{"compound": "Zr(CO3)(OH)2", "space_group": "No. 4", "system": "scheme: MBD-FI, parts: layers", "method": "HSE06 without dispersion (on r²SCAN+rVV10's structures)", "exfoliation energy (HSE06, no vdW correction) [meV/Å²]": 58.2}
{"compound": "HfIn14Sb15", "space_group": "No. 82", "method": "hybrid DFT (HSE06)", "calculated electronic band gap [eV]": 0.00}
{"compound": "Hf2NbC2", "space_group": "No. 15", "method": "DFT (r2SCAN)", "total magnetic moment per atom [μB/atom]": 0.00}
{"compound": "Cu2SiSe3", "space_group": "Cmc21", "system": "gap: HSE06, wavelength: 589, thickness: 500", "method": "an independent-particle absorption spectrum (r²SCAN+rVV10, shifted to HSE06's gap)", "calculated offset of the absorption edge above E_g [eV]": 0.09, "n(589 nm)": 3.42, "birefringence value (Δn) at λ = 589 nm": 0.314}
{"compound": "Sr7Ge2S6", "space_group": "No. 42", "system": "(001) face", "method": "DFT (r2SCAN)", "remark": "may be polar", "surface energy γ [J/m2]": 0.42}
{"compound": "KNaBa4As2O", "space_group": "I4/mcm", "method": "r²SCAN+rVV10", "density ρ [g/cm^3]": 3.84, "atomisation energy per atom [eV per atom]": 3.48}
{"compound": "LiCuI2", "space_group": "No. 122", "method": "hybrid DFT (HSE06)", "calculated minimum direct band gap [eV]": 3.72}
{"compound": "Li2Al2Ta2O9", "space_group": "No. 165", "method": "a learned potential, on a structure that the potential relaxed and DFT didn't", "volume of the MLFF-optimized structure without DFT optimization [Å³ per atom]": 10.45, "E_f (MLIP energy and geometry, not DFT-relaxed) [eV per atom]": -3.028, "ML-potential decomposition energy (negative if stable, structure relaxed by the potential and not by DFT) [meV/atom]": 120}
{"compound": "TiMoTc2", "space_group": "No. 225", "method": "DFT (r2SCAN)", "average vacancy-set energy [eV]": 2.83}
{"compound": "copper monoxide", "space_group": "No. 131", "system": "(112) face", "method": "r²SCAN+U+rVV10", "surface energy γ [J/m2]": 1.41}
{"compound": "MgW2N4", "space_group": "Pnnm", "method": "DFT (r2SCAN)", "modulus of elasticity in shear [GPa]": 70, "Young modulus [GPa]": 188}
{"compound": "Pb3Ru3O11", "space_group": "No. 201", "system": "(111) face", "method": "DFT (r2SCAN)", "surface energy γ [J/m2]": 0.71}